Calculated properties

compound, space group, theory, cell volume per atom [Å^3/atom]
Sc₈AlGaN₁₀, P-1, DFT-PBE, 11.1
Au₉Cd₃SnPb₂, R3, revPBE, 23.5
GeSiCSn, R3m, SevenNet-l3i5 (machine-learned potential), 18.4
BiPTa₂O₄S₄, Cm, PBE+D3(BJ), 18.5